Calculated properties

- V₇Sn intermetallic (space group I4/mmm): r2SCAN (remark: metallic, and in good metals electrons carry most of the heat) B/G 2.21, longitudinal sound velocity 5.85 km s⁻¹, shear wave velocity 3.11 km s⁻¹, mean acoustic wave velocity 3.47 km s⁻¹, T_Debye 424 K, minimal lattice thermal conductivity (k_min) 1.1 W m-1 K-1
- zirconium platinum gallium antimonide Zr₂Pt₂GaSb (space group I4̄2d): r²SCAN+SOC valence-band spin-splitting energy 3 meV, CB spin splitting 24 meV, CB spin-splitting coefficient α 0.30 eV Å